Simulation summary

Calculations on GeI₃Br₄ (Amm2, No. 38) with r2SCAN+rVV10 yield a permittivity at 633 nm (ε1) of 4.7 and a permittivity at 633 nm (ε2) of 0.36. With r2SCAN meta-GGA, we obtain for Mn₂Co₂RhIrAl₂ (P4̄m2, No. 115) a permittivity at 633 nm (ε1) of 11 and a permittivity at 633 nm (ε2) of 18. Calculations on Sr2AgIn3Sn4 (P-4m2) with r2SCAN meta-GGA yield a permittivity at 633 nm (ε1) of 1.1 and a permittivity at 633 nm (ε2) of 30. With r2SCAN meta-GGA, we obtain for ordered SrMg₀.₅Zn₀.₅Ag (Ibam, No. 72) a permittivity at 633 nm (ε1) of -10 and a permittivity at 633 nm (ε2) of 12. Calculations on ScNi6Cu6 (Immm) with r2SCAN meta-GGA yield a permittivity at 633 nm (ε1) of -7.5 and a permittivity at 633 nm (ε2) of 19. With r2SCAN meta-GGA, we obtain for Zn₃Ga₃Al (R3̄, No. 148) a permittivity at 633 nm (ε1) of -50 and a permittivity at 633 nm (ε2) of 26. Calculations on Ti₄NbN₄ (I4/m, No. 87) with r2SCAN meta-GGA yield a permittivity at 633 nm (ε1) of -9.0 and a permittivity at 633 nm (ε2) of 28. With r2SCAN meta-GGA, we obtain for MgRhIn4 (Pmma) a permittivity at 633 nm (ε1) of -11 and a permittivity at 633 nm (ε2) of 34. With r2SCAN meta-GGA, we obtain for Yb₂Ga (Pnma, No. 62) a permittivity at 633 nm (ε1) of 0.20 and a permittivity at 633 nm (ε2) of 20. With r2SCAN meta-GGA, we obtain for BaAg₆Se₄ (I4/mmm, No. 139) a permittivity at 633 nm (ε1) of 10 and a permittivity at 633 nm (ε2) of 6.7. With r2SCAN meta-GGA, we obtain for Sr₂Pd₃Sn (R3̄m, No. 166) a permittivity at 633 nm (ε1) of -6.7 and a permittivity at 633 nm (ε2) of 12. Calculations on Y₃Ag₂Ga (P4/mmm, No. 123) with r2SCAN meta-GGA yield a permittivity at 633 nm (ε1) of -5.0 and a permittivity at 633 nm (ε2) of 16. With r2SCAN meta-GGA, we obtain for ZnGaAl14 (Amm2) a permittivity at 633 nm (ε1) of -62 and a permittivity at 633 nm (ε2) of 23. With r2SCAN meta-GGA, we obtain for Pd₂Au₆Al (C2/m, No. 12) a permittivity at 633 nm (ε1) of -8.2 and a permittivity at 633 nm (ε2) of 9.1. Calculations on TiNbPd (P3̄m1, No. 164) with r2SCAN meta-GGA yield a permittivity at 633 nm (ε1) of -9.9 and a permittivity at 633 nm (ε2) of 34. Calculations on YbC₆ (P6₃/mmc, No. 194) with r2SCAN meta-GGA yield a permittivity at 633 nm (ε1) of -10 and a permittivity at 633 nm (ε2) of 4.8. With r2SCAN meta-GGA, we obtain for Zr₄NbZn₃ (P4/mmm, No. 123) a permittivity at 633 nm (ε1) of 4.2 and a permittivity at 633 nm (ε2) of 22. With r2SCAN meta-GGA, we obtain for LaZn2 (Imma) a permittivity at 633 nm (ε1) of -3.7 and a permittivity at 633 nm (ε2) of 23. With r2SCAN meta-GGA, we obtain for HfTaNb₂ (Fm3̄m, No. 225) a permittivity at 633 nm (ε1) of -7.7 and a permittivity at 633 nm (ε2) of 6.8. With r2SCAN meta-GGA, we obtain for CaLaPt₂Zn₂ (P3̄m1, No. 164) a permittivity at 633 nm (ε1) of -8.7 and a permittivity at 633 nm (ε2) of 14. With r2SCAN meta-GGA, we obtain for V11CrB8 (P2/m) a permittivity at 633 nm (ε1) of 2.9 and a permittivity at 633 nm (ε2) of 24. With r2SCAN meta-GGA, we obtain for Ba₂AgBiO₆ (Fm3̄m, No. 225) a permittivity at 633 nm (ε1) of -0.56 and a permittivity at 633 nm (ε2) of 6.5. Calculations on Hf4Ag3Au (P4mm) with r2SCAN meta-GGA yield a permittivity at 633 nm (ε1) of 7.7 and a permittivity at 633 nm (ε2) of 21. With r2SCAN meta-GGA, we obtain for Ti₃Zn₂In (P4/mmm, No. 123) a permittivity at 633 nm (ε1) of 0.77 and a permittivity at 633 nm (ε2) of 20. Calculations on Ba2In2Sn7 (C2/m) with r2SCAN meta-GGA yield a permittivity at 633 nm (ε1) of -2.3 and a permittivity at 633 nm (ε2) of 24. Calculations on ZrRu₅Al₄ (P4/mmm, No. 123) with r2SCAN meta-GGA yield a permittivity at 633 nm (ε1) of 3.3 and a permittivity at 633 nm (ε2) of 9.6. Calculations on ordered Zr₀.₈Ti₀.₂Fe (P4/mmm, No. 123) with r2SCAN meta-GGA yield a permittivity at 633 nm (ε1) of 2.9 and a permittivity at 633 nm (ε2) of 18. Calculations on Y₁₂Cu₅Al (Immm, No. 71) with r2SCAN meta-GGA yield a permittivity at 633 nm (ε1) of -6.7 and a permittivity at 633 nm (ε2) of 16. With r2SCAN meta-GGA, we obtain for Pr₃Pt₃Sb₄ (I4̄3d, No. 220) a permittivity at 633 nm (ε1) of 12 and a permittivity at 633 nm (ε2) of 9.6. Calculations on A15 Nb₃Os with r2SCAN meta-GGA yield a permittivity at 633 nm (ε1) of 1.9 and a permittivity at 633 nm (ε2) of 37. Calculations on LaNiO₃ (Pm3̄m, No. 221) with r2SCAN+U yield a permittivity at 633 nm (ε1) of 1.6 and a permittivity at 633 nm (ε2) of 2.5. Calculations on Er₃NiAl₃Ge₂ (P6̄2m, No. 189) with r2SCAN meta-GGA yield a permittivity at 633 nm (ε1) of 4.5 and a permittivity at 633 nm (ε2) of 19.